Calculated properties

## C8H7BrO2 [P-1, No. 2], 6 GPa
r2SCAN+D3(BJ) results
electron band mass: 4.00 mₑ

## strontium nitride chloride [R-3m, No. 166], same cell size and shape as Ca2NCl
LDA results
electron band mass: 0.43 mₑ

## SnLa2SrO6 [R-3, No. 148]
SG4 results
electron band mass: 0.49 mₑ

## Mg5CdS5Se [P3m1, No. 156]
PBEsol results
electron band mass: 0.25 mₑ

## ordered Cs0.5Rb0.5F2 [I4_1/amd, No. 141]
r2SCAN results
remark: doubtful
electron band mass: 3.80 mₑ

## FeZnLiO3 [C2, No. 5]
r2SCAN results
remark: doubtful
electron band mass: 3.74 mₑ

## NbPbCaNaO6 [F-43m, No. 216]
TASK results
electron band mass: 0.29 mₑ

## zinc-blende cadmium(II) sulfide, under uniaxial strain of +2% in the [110] direction
PBEsol results
electron band mass: 0.11 mₑ
measured: unstrained CdS (P63mc): electron mass 0.21 m_e (average weighted mass)

## Sn2ZrS6 [P-31m, No. 162]
r2SCAN+rVV10 results
electron band mass: 0.52 mₑ

## zirconium orthogermanate [P-4m2, No. 115]
r2SCAN results
electron band mass: 0.30 mₑ

## GaZnCuSe3 [Cc, No. 9]
BEEF-vdW results
electron band mass: 0.06 mₑ

## ordered GaP0.75As0.25 [R3m, No. 160]
r2SCAN+D3(BJ) results
remark: doubtful
electron band mass: 0.31 mₑ

## Bi4Pb4Se5Te5 [Pm, No. 6]
r2SCAN+rVV10 results
electron band mass: 0.22 mₑ

## cubic perovskite strontium metasilicate, (001) plane strained biaxially by -1.5%
r2SCAN results
electron band mass: 0.34 mₑ

## LuLiO2 [I4_1/amd, No. 141], +1.5% equibiaxial strain in (110), other strain components zero
r2SCAN results
electron band mass: 0.44 mₑ

## Ga2Ti6O [Fm-3m, No. 225]
HSE06 results
electron band mass: 0.33 mₑ

## C14H14N4O4 [P-1, No. 2], (001) plane strained biaxially by +1.5%
r2SCAN+D3(BJ) results
remark: doubtful
electron band mass: 3.31 mₑ

## BiHgBaRb [F-43m, No. 216]
r2SCAN results
electron band mass: 0.20 mₑ

## MgGeO3 [Pbca]
HSE06 results
electron band mass: 0.39 mₑ

## Ta2SrSb2O11 [Cm, No. 8]
r2SCAN results
electron band mass: 0.52 mₑ

## CsAuTeSe2 [C2/c]
HSE06 results
electron band mass: 0.27 mₑ

## CI3F3Si [C2/m, No. 12]
LDA results
electron band mass: 1.19 mₑ

## C7H5Br2NO2 [P-1, No. 2], under uniaxial strain of -3% in the [001] direction
HSE06+D3(BJ) results
remark: doubtful
electron band mass: 5.54 mₑ

## Li2Ba2AsBi [P-6m2], on the lattice of Li2Ba2SbBi
HLE17 results
remark: doubtful
electron band mass: 0.28 mₑ